Calculated properties

| crystal | symmetry | method | result |
|---|---|---|---|
| KLaHf2O6 | Amm2 | PBE+U | hole effective mass m_h* harmonically averaged over directions 1.335 m₀ |
| BaTaO3 | Pm-3m | revPBE | density of states N(E) averaged over approximately E_F ± 0.2 eV 0.244 states/eV per atom; Hill-averaged shear modulus G_H 89.76 GPa; modulus of elasticity (Hill average) 228.2 GPa; elastic modulus C11 317.2 GPa; elastic modulus C12 91.09 GPa; elastic modulus C44 76.89 GPa |
| CdZnS2 | P-4m2 | BLYP | average volume per atom 24 A^3/atom |
| HfWO4 | P4/mmm | PET-MAD-S 1.6 (machine-learned potential) | lowest optical phonon frequency at Γ (imaginary shown as negative) -77.69 1/cm |